Simulation summary

According to DFT (PBEsol), Pt₃Ni₂Cu in P4/mmm has a density of states within about 0.2 eV of the Fermi level of 1.287 states/eV per atom, a spin polarisation near the Fermi level of -37.49 %, a shear modulus (Hill average) of 93.94 GPa, a Young's modulus (Hill average) of 249.6 GPa, an elastic constant C11 of 395.2 GPa and an elastic constant C12 of 156.1 GPa.
At the HSE12s level, NbNiSn in F4̄3m (at 3 GPa) shows a density of states within about 0.2 eV of the Fermi level of 0.706 states/eV per atom and a mean Fermi velocity of 3.669 10⁵ m/s.
According to AM05, In₃AlN₃Sb in R3m has a density of states within about 0.2 eV of the Fermi level of 0.150 states/eV per atom.
At the PBEsol+SOC level, SrRh₂Ge₂ in I4/mmm shows a density of states within about 0.2 eV of the Fermi level of 0.312 states/eV per atom.
According to BEEF-vdW, YPdMgGe₂ in I4̄m2 has a density of states within about 0.2 eV of the Fermi level of 0.229 states/eV per atom.
At the BEEF-vdW level, HfMoGe₂ in R3̄m shows a density of states within about 0.2 eV of the Fermi level of 0.655 states/eV per atom and a mean Fermi velocity of 2.822 10⁵ m/s.
According to WC, Hf₃AgCu₂ in P4/mmm has a density of states within about 0.2 eV of the Fermi level of 1.289 states/eV per atom.
At the r2SCAN meta-GGA level, Ti₃Cu₄Ge₂ in P6̄2m shows a density of states within about 0.2 eV of the Fermi level of 0.450 states/eV per atom.
At the HSE06 hybrid DFT level, TiNb2 in Fd-3m (on the lattice of TiW2) shows a density of states within about 0.2 eV of the Fermi level of 1.483 states/eV per atom.
At the v2-sregTM level, α-tin(II) oxide ([110] axis strained uniaxially by -2%) shows a density of states within about 0.2 eV of the Fermi level of 0.051 states/eV per atom.
According to rVV10, MgSc₃O in Pmmm has a density of states within about 0.2 eV of the Fermi level of 0.758 states/eV per atom.
At the r2SCAN meta-GGA level, W3RhAl4 in Cmmm shows a density of states within about 0.2 eV of the Fermi level of 0.435 states/eV per atom.
At the DFT-LDA level, Hf4N in Cmmm shows a density of states within about 0.2 eV of the Fermi level of 0.518 states/eV per atom.
At the HSE06 hybrid DFT level, Ti₂W in I4/mmm ((001) plane strained biaxially by -3%) shows a density of states within about 0.2 eV of the Fermi level of 1.100 states/eV per atom, a mean Fermi velocity of 3.583 10⁵ m/s, an energy relative to the unstrained cell of 20.79 meV/atom and a mean in-plane stress, positive in tension of -7.141 GPa.
At the r2SCAN-L level, LaPdSi in P6̄m2 ([11̄00] axis strained uniaxially by +1.2%) shows a density of states within about 0.2 eV of the Fermi level of 0.793 states/eV per atom, a mean Fermi velocity of 3.603 10⁵ m/s, an energy relative to the unstrained cell of 0.312 meV/atom and a uniaxial stress, positive in tension of 1.017 GPa.
According to DFT (PBEsol), Ca₂PdAu in Fm3̄m ((110) plane strained biaxially by -0.5%) has a density of states within about 0.2 eV of the Fermi level of 0.467 states/eV per atom, a mean Fermi velocity of 6.861 10⁵ m/s, an energy relative to the unstrained cell of 0.352 meV/atom and a mean in-plane stress, positive in tension of -0.513 GPa.